First-principles data

Task: estimate the r²SCAN+rVV10 result for intermetallic LaIrIn₂Bi [P4/mmm, No. 123].
Answer: calculated energy band gap 0.0 eV